Computed values

r²SCAN ΔSCF on r²SCAN+rVV10 geometries predicts that a surface Ge atom (bonded to 3 Ge, and to C of the adsorbate; 0.6 Å below the adsorbate-free surface's top heavy atom) beside reacted Mo(CO)6 (split into C5MoO5 (on Ge) and CO (on Ge)) on unpassivated germanium (100) in the p(2×2) tilted-dimer structure (coverage 0.78 per nm²) (remark: its lab check passed, but had no case like this; a 3p hole stands in for the 3d one; other products may be lower) has a BE(Ge 3d5/2) relative to E_vac of the surface prior to adsorption (single-line experimental calibration) of 34.41 eV, a germanium 3d5/2 core-electron binding energy shift (ΔCEBE) from the same level in the substrate of 0.61 eV, a Ge 3d5/2 initial-state shift vs. the substrate line of 0.40 eV and a Ge 3d5/2 final-state shift vs. the substrate line of 0.21 eV.
r²SCAN ΔSCF on r²SCAN+rVV10 geometries gives a surface Ge atom (bonded to Cl, 2 Si and Ge; 2.1 Å below the surface's top heavy atom; one of 2 alike) of dimerized (100) surface of Si0.5Ge0.5 with (2×1) periodicity and one chlorine atom adsorbed on each dimer atom (remark: one random arrangement of the alloy; a 3p hole stands in for the 3d one) a Ge 3d5/2 binding energy (referenced to the vacuum level, calibrated to one measured line) of 35.53 eV, a germanium 3d5/2 core-electron binding energy shift (ΔCEBE) from the same level in the substrate of 0.54 eV, a Ge 3d5/2 initial-state shift vs. the substrate line of 0.34 eV and a Ge 3d5/2 final-state shift vs. the substrate line of 0.20 eV.